First-principles data

Formula & Case & Theory & Remark & Lowest-energy charge state throughout the gap of In$_2$O$_3$ (bixbyite) [e] \\
\hline
Sn in place of In close to the boundary between an amorphous Al$_2$O$_3$ film and the underlying bixbyite-structure In$_2$O$_3$(001) & 0.9 Å inside the bixbyite In$_2$O$_3$ layer, measured from interface 1 & TASK & one site in one model; shallow levels aren't counted & 1 \\